Computed values

Formula	Symmetry	Case	Theory	Remark	Energy of formation [eV]
BaNa4S2Br2	P4/mmm	neutral hydrogen interstitial, 36-site supercell, all Δμ = 0 relative to the elemental phases	MACE-MPA-0+D3(BJ) (machine-learned potential)	-	0.9
beta-strontium disilicide	I4_1/amd	neutral oxygen interstitial, 30-atom supercell, Sr-rich conditions	SevenNet-0 (machine-learned potential)	-	-3.7
Mo3PtSe8	Pmm2	neutral selenium vacancy (site 1 of 4), 24-site supercell, all Δμ = 0 relative to the elemental phases	LDA	doubtful: it includes the strain energy of another functional's geometry	1.7
ScNi2	Fd-3m	neutral N interstitial, 24-atom cell, Ni-rich	LDA	doubtful: it includes the strain energy of another functional's geometry	-1.2
ordered W0.5Mo0.5Ru3	Amm2	neutral ruthenium on the tungsten site, -4.5% biaxial (11-20) strain, 32-atom supercell, elemental reference states	PET-MAD-S 1.6 (machine-learned potential)	-	0.4
TaMoS3Se	P3m1	neutral S vacancy (site 3 of 3), 24-atom cell, from the pure elements	LDA	doubtful: it includes the strain energy of another functional's geometry	3.1
GeSi2N4	Cc	neutral Ge-on-Si antisite (site 2 of 2), 28-atom cell, from the pure elements	SevenNet-0 (machine-learned potential)	-	2.2
BeLiP	P4/nmm	neutral phosphorus vacancy, 48-site supercell, all Δμ = 0 relative to the elemental phases	vdW-DF	doubtful: it includes the strain energy of another functional's geometry	3.8
ordered Ba0.75Sr0.25Si2	R32	neutral silicon vacancy (site 1 of 2), 24-site supercell, all Δμ = 0 relative to the elemental phases	PBE+D3(BJ)	doubtful: it includes the strain energy of another functional's geometry	1.2
Sr2SbCl	P3m1	neutral Sr vacancy (6-fold site), 36-atom cell, from the pure elements	PBEsol	-	4.0
ordered Hf0.5Ti0.5O2	Pmc2_1	neutral hafnium vacancy, 24-site supercell, all Δμ = 0 relative to the elemental phases	SevenNet-l3i5 (machine-learned potential)	-	14.8
Co6MoTa	P-6m2	neutral cobalt vacancy (site 2 of 2), 24-site supercell, all Δμ = 0 relative to the elemental phases	SevenNet-l3i5 (machine-learned potential)	-	1.5